DFT results

| Compound | Space group | System | experimental value | Method | Remark | Result |
|---|---|---|---|---|---|---|
| CdZnGeSiAs4 | #82 | - | - | DFT-r2SCAN | - | modulus of rigidity 39 GPa; modulus of elasticity 98 GPa |
| NaCaTmS3 | #12 | - | - | r²SCAN+rVV10 | - | formation energy -2.27 eV per atom |
| (100)-oriented Ta3Nb3V2Ir8Ge8 surface | #25 | - | - | DFT-r2SCAN | - | surface energy per unit area 2.66 J/m2 |
| AlSbO4 (aluminium antimonate) | #65 | temperature: 300 | - | DFT-r2SCAN | - | largest eigenvalue of κ_lat (r2SCAN, phonon BTE, T = 300 K) 58.40 W/(m·K); isotopically pure average lattice thermal conductivity at 300 K (r2SCAN, BTE) 44.40 W/(m·K); fractional four-phonon contribution to the inverse lifetime of heat-carrying phonons at 300 K from Boltzmann transport theory at the r2SCAN level 2.5 %; phonon mean free path at which the normalized cumulative κL reaches 0.5 (BTE with r2SCAN, T = 300 K) 72.5 nm; lattice contribution to the thermal conductivity along a at 300 K (Boltzmann transport, r2SCAN functional) 27.71 W/(m·K); lattice contribution to the thermal conductivity along b at 300 K (Boltzmann transport, r2SCAN meta-GGA) 45.66 W/(m·K) |
| AuGaS2 | Ibam | - | - | HSEsol | - | ε∞ 6.23; lowest Γ-point optical vibrational wavenumber 49 cm⁻¹; highest Γ-point phonon frequency including LO–TO splitting 403 cm⁻¹ |
| MgSc5Ti13N20 | #1 | - | - | DFT-r2SCAN | - | modulus of rigidity 186 GPa; modulus of elasticity 447 GPa |
| SrNiAl3 | #107 | spin-orbit: if heavy | - | DFT-r2SCAN | - | r2SCAN resistivity of a square wire of width 8 nm at 300 K, including any spin-orbit correction 28.2 micro-ohm cm |
| Ga2Se3 | C2/m | - | Ga2Se3 (phase not stated): band gap 2.0 eV | DFT-HSE06 | - | theoretical band gap Eg 2.74 eV |
| ScW2C3 | #194 | - | - | DFT-r2SCAN | - | width of the spectral range with hyperbolic behavior 0.00 eV; chroma 10; lightness L* 66; a* -2; CIE 1976 colour parameter b* -9; smallest eigenvalue of the plasma frequency tensor 3.88 eV |
| Hf3Ti2Si3B | #193 | - | - | DFT-r2SCAN | - | bulk modulus B0 161 GPa |
| ScAsSe2S | P21/m | - | - | HSE06 with spin-orbit coupling where it matters, over all directions | - | me* 0.49 m_e |
| NaBa3O2 | #59 | - | - | DFT-r2SCAN | - | bulk modulus B0 10 GPa |
| Cs3VO4 | Pnma | - | - | DFT-r2SCAN | - | modulus of rigidity 10 GPa; modulus of elasticity 27 GPa |
| ScGa2RhO6 | #2 | - | - | DFT-r2SCAN | - | modulus of rigidity 65 GPa; modulus of elasticity 173 GPa |
| Ba7Cd2Zn4Hf4O21 | C2/m | - | - | a fit to the RPA's screening (on r²SCAN's bands) | - | inverse screening length μ 1.37 Å⁻¹ |
| CaScB3O7 | #4 | temperature: 300 | - | DFT-r2SCAN | - | largest eigenvalue of κ_lat (r2SCAN, phonon BTE, T = 300 K) 12.13 W/(m·K); isotopically pure average lattice thermal conductivity at 300 K (r2SCAN, BTE) 11.58 W/(m·K); fractional four-phonon contribution to the inverse lifetime of heat-carrying phonons at 300 K from Boltzmann transport theory at the r2SCAN level 4.5 %; phonon mean free path at which the normalized cumulative κL reaches 0.5 (BTE with r2SCAN, T = 300 K) 62.7 nm; lattice contribution to the thermal conductivity along a at 300 K (Boltzmann transport, r2SCAN functional) 12.09 W/(m·K); lattice contribution to the thermal conductivity along b at 300 K (Boltzmann transport, r2SCAN meta-GGA) 11.41 W/(m·K) |
| Ca3Ta2Nb4O12 | #26 | - | - | Boltzmann equation in the hybrid HSE06 | without scattering by electrons; metallic, and in good metals electrons carry most of the heat; the lattice part leaves out scattering by electrons, so may be too high | κ_lat anisotropy (most conductive over least conductive direction) at T = 300 K in HSE06 2.2; HSE06 lattice thermal conductivity along the least conductive direction at 300 K 1.16 W/(m·K); mean phonon thermal conductivity at 300 K from Boltzmann transport with the HSE06 hybrid functional 2.03 W/(m·K) |
| LuAu3Ga2O6 | #193 | - | - | DFT-HSE06 | - | theoretical direct band gap 1.77 eV; theoretical Eg (with SOC) 1.67 eV |
| YInS2 | #166 | - | - | TASK | - | theoretical Eg^dir − Eg (TASK) 1.03 eV |
| B4As3P | #115 | - | - | DFT-HSE06 | - | total magnetic moment per atom 0.00 μB/atom |
| HgS (mercuric sulfide) | #62 | temperature: 300 | - | Boltzmann equation in r²SCAN+rVV10 | - | average κL at 300 K (BTE, r2SCAN) 1.40 W/(m·K); lattice contribution to the thermal conductivity along the least conducting axis at 300 K, calculated by solving the BTE with the r²SCAN functional 0.74 W/(m·K); anisotropy factor κ_lat(max)/κ_lat(min) at T = 300 K from the BTE with the r2SCAN meta-GGA 3.43; average relative linewidth ⟨Γ/ω⟩ at 300 K from the r2SCAN phonon Boltzmann equation 5.41 %; wave-like tunneling fraction of the lattice thermal conductivity at 300 K from the Boltzmann transport equation with r2SCAN 7.92 % |
| Cd3Ga2As2Se2S | #31 | - | - | DFT-r2SCAN | - | total magnetic moment per atom 0.00 μB/atom |
| ZnAl5 | P63/mmc | - | - | r²SCAN, from the optical spectrum | - | Drude plasma frequency 9.13 eV |
| CaV4O11 | #12 | - | - | DFT-r2SCAN | - | modulus of rigidity 21 GPa; modulus of elasticity 51 GPa |